r2SCAN+SOC run on YAgSSe [Cmm2] finished: formation energy per atom = -1.51 eV/atom